Computed values

Cu3SiO4 (I-42m), (114) surface, ending in 2 O over CuSiO
functional: DFT-r2SCAN
work function: 6.10 eV